Simulation summary

Compound, Case, Functional, Remark, "log10 of the equilibrium fractional coverage by the intact molecule at 400 °C, ignoring reactions"
OH-terminated amorphous SiO2 (4.1 OH nm⁻²), "MoF6 adsorbed on a full inhibitor layer of acetic acid (bound by AcOH + OH* → C2H3O2* + H2O; 3.4 per nm²), 10 Pa gas pressure, 1.45 nm² cell", transition-state theory on optB88-vdW//r2SCAN+rVV10, not checked against measurements; one patch of a glass that a learned potential made; the slab has a lower form; with estimated vibrations, -11.6